First-principles data

## In_As point defect near the HfO2/In-terminated InAs(001) heterointerface, 5.0 Å into the InAs from interface 2, the lower cation-terminated (001) face of InAs against HfO2, at a site bonded to 4 In
HISS results
remark: one site in one model; includes a wider rearrangement of the stack; its depth differs with its charge; the same calculation in HSE06 missed its lab check
transition level above valence band of InAs (+4/+1): 0.03 eV